Calculated properties

At the ωB97M-V/SMD//B3LYP-D4 with no outer waters level, aqueous [Bi(C2O4)(OH)(H2O)3] (pentagonal pyramidal, singlet, ligand bound by 2 carboxyl O; ligand, in any protonation state: oxalate) shows a HOMO level of -9.934 eV, an E(LUMO) (may correspond to a diffuse state) of 0.710 eV, a solvation free energy (continuum model) of -299.6 kJ/mol and a dipole moment of 27.57 D.